{"compound": "4H-SiC", "space_group": "P63mc", "system": "Mg on Si's site next to P on C's site, 4H polytype, charge 0, Cs but nearly C3v symmetry", "method": "r²SCAN", "mean distance from Mg to 2 C neighbours (for the defect's Mg) [Å]": 2.027, "net spin moment [μB]": 1}